Simulation summary

| Compound | Space group | Method | Result |
|---|---|---|---|
| AlHfO₂(BO₃) | C2/c | DFT-r2SCAN | net spin moment 0.00 μ_B/atom |
| Y₁₂Cu₁₁WO₂₈ | P1 | r²SCAN+U | rigidity modulus 38 GPa; Young modulus 103 GPa |